Simulation summary

At the r2SCAN+rVV10 level, Ni3Fe in I4/mmm, tetragonal (using the Ni3Al cell parameters) shows a magnetic moment of 1.28 μB/atom. In experiments on unstrained Ni3Fe (Cu3Au type, Pm-3m), the saturation moment per atom is 1.2 μB (0 K, ordered state).